DFT results

Crystal	Symmetry	Method	Bulk modulus B [GPa]
SrNiH6	R-3m	MACE-MPA-0 (machine-learned potential)	44
Y4Fe4BC3	I4mm	PET-OMat-S (machine-learned potential)	92
Hf₄CN₂	I4/mmm, no. 139	PBEsol	228
La₂SbTe	R3̄m, no. 166	SevenNet-l3i5 (machine-learned potential)	50